Mg3Ru2Ga3 in P-62m, Co substituting for Ru, 1 in 6 by rev-vdW-DF2 => density of states within about 0.4 eV of the Fermi level 0.510 states/eV per atom
LaAu2Ag2 in I4/mmm, (100) surface, 4.0 Å film by GGA-PBEsol => computed band gap 0.00 eV